Calculated properties

DFT-r2SCAN gives the (100) surface of CaAl4 (I4/mmm) (8.6 Å film) (remark: doubtful) a near-Fermi-level density of states (DOS, window half-width ≈ 0.2 eV) of 0.354 states/eV per atom.